Computed values

Calculations on ZrNb3Se8 (R-3m) (under biaxial strain of +1.2% in the (0001) plane) with vdW-DF-C09 yield a computed band gap of 0.00 eV.
Calculations on UCoGa5 (P4/mmm) (under biaxial strain of +1% in the (001) plane) with PBEsol yield a computed band gap of 0.00 eV. In experiments on unstrained UCoGa5 (P4/mmm), the band gap is 0 eV (a metal, no gap).
Calculations on In7P2As3Sb2 (Cm) with HSE06 yield a computed band gap of 0.18 eV.
With HSE06, we obtain for Ir3Se2Te4 (C2/m) a computed band gap of 0.00 eV.
Calculations on Cu9In2Ge (I4/mmm) (I4/mmm ordering, 67% unlike pairs) with HSE06 yield a computed band gap of 0.00 eV.
With HSE06, we obtain for Pt6In (R-3) a computed band gap of 0.00 eV.
With sX-LDA, we obtain for C8H18N2O4 (C2/m) a computed band gap of 6.77 eV.
With HSE06+D3(BJ), we obtain for Al6Se5S (P3m1) a computed band gap of 1.93 eV.
Calculations on Rn (Im-3m) with DD-r²SCANH yield a computed band gap of 8.27 eV.
Calculations on GaAl5As6 (Pmm2) with r2SCAN yield a computed band gap of 1.77 eV.
With HSE03, we obtain for Mg2ZnS2Te (P3m1) (at the lattice parameters of Mg2SnS2Te) a computed band gap of 0.28 eV.
Calculations on C12H12S4 (P21/c) (at 6 GPa) with LDA yield a computed band gap of 0.37 eV.
Calculations on CdSbO2F (P2_1/m) with HSE06+D3 yield a computed band gap of 3.09 eV.
With PBEsol, we obtain for Cd4Hg3Se3Te4 (R3m) a computed band gap of 0.00 eV.
With vdW-DF3-opt1, we obtain for Mn6O (P-31m) (uniaxial strain ε = -1.5% along [11-20]) a computed band gap of 0.00 eV.
Calculations on CsBaH3 (Pm-3m) with HSE06+D3(BJ) yield a computed band gap of 3.15 eV.
With HSE06, we obtain for Mg2Sc2Pt3 (R-3m) (under biaxial strain of +3% in the (0001) plane) a computed band gap of 0.00 eV.
With HSE06+D3, we obtain for C18H15NO2 (P2_1) (pressure: 1.5 GPa) a computed band gap of 4.34 eV.
With HSE06, we obtain for LaBiIn2O6 (Pmn2_1) (under biaxial strain of -0.5% in the (010) plane) a computed band gap of 4.09 eV.
Calculations on VZrPtSe6 (P3m1) with r²SCAN+rVV10 yield a computed band gap of 0.00 eV.
With GAM, we obtain for Fe4Co3 (I4/mmm) a computed band gap of 0.00 eV.
With HSEsol, we obtain for BaMn2Sn2 (I4/mmm) a computed band gap of 0.00 eV.
Calculations on CdGePAs (C2) with HSE06 yield a computed band gap of 1.11 eV.
With CAM-B3LYP, we obtain for Y2H2BrI3 (P3m1) (P3m1 ordering, 20% unlike pairs) a computed band gap of 6.88 eV.